Calculations on In₂Te in R-3m with r2SCAN meta-GGA (remark: without LO-TO splitting) yield a highest zone-center phonon frequency of 123 cm-1.
With DFT-LDA, we obtain for Ti₃TaN in Pm-3m (remark: without LO-TO splitting) a highest zone-center phonon frequency of 630 cm-1.
Calculations on La₂InFeO₆ in R-3 with r2SCAN meta-GGA (remark: not the ground state; without LO-TO splitting) yield a highest zone-center phonon frequency of 662 cm-1.
With r²SCAN+D3(BJ), we obtain for Au₂AsPSe₈ in P1 (remark: without LO-TO splitting) a highest zone-center phonon frequency of 466 cm-1.
With HSE06 hybrid DFT, we obtain for CaLaPdZn2 in Imm2 (+2.4% biaxial strain in the (100) plane) (remark: without LO-TO splitting) a highest zone-center phonon frequency of 203 cm-1.
Calculations on anti-rutile Ti₂N with GFN1-xTB (tight binding) (remark: without LO-TO splitting) yield a highest zone-center phonon frequency of 359 cm-1.
Calculations on BaAuGa₂Al in I-4m2 with PET-MAD-S 1.6 (machine-learned potential) (remark: without LO-TO splitting) yield a highest zone-center phonon frequency of 245 cm-1.
With DFT (PBEsol), we obtain for K₂PdF₆ in P-3m1 (remark: without LO-TO splitting) a highest zone-center phonon frequency of 584 cm-1.